Computed values

InSrN(100) surface in P4/nmm, 5.8-Å-thick slab
functional: HSE06
remark: doubtful: this k-mesh is coarse for a metal
ionization energy: 3.79 eV

NiMnNa$_2$O$_4$ in P2/m, neutral Mn$_{Ni}$, simulation box of 32 atoms
functional: PBEsol
density of states within about 0.4 eV of the Fermi level: 0.364 states/eV per atom
spin polarisation near the Fermi level: -69.15 %
net spin moment of the cell: 19 μB
largest spin moment on one atom: 2.437 μB

Ba2TaS2Se2 in I4/mmm, (100) surface, 9.5 Å film
functional: HSEsol
calculated band gap: 0.00 eV

IrNbBa$_2$O$_6$ in Fm-3m, Y$_{Ba}$, 1-in-6 replacement
functional: r²SCAN
substitution energy: 1.19 eV

yttrium orthoscandate in R3, Pb$_{Sc}$ (site 2 of 2), 1-in-8 replacement
functional: PET-OMat-S+D3(BJ) (machine-learned potential)
substitution energy: 6.62 eV

In$_8$Pd$_2$Ce in C2/m
functional: HSE12s
density of states within about 0.4 eV of the Fermi level: 0.459 states/eV per atom

barium hexafluoroplumbate(IV) in R-3, (11-20) facet, 3.7-Å-thick slab
functional: r²SCAN
mean distance to the nearest neighbour: 2.150 Å
distance between the film's outermost nuclei: 2.876 Å
shortest distance between two atoms: 2.069 Å

SnTl$_2$HgI$_4$(010) surface in C2/m, 11.6-Å-thick slab
functional: r²SCAN
electron affinity: 3.59 eV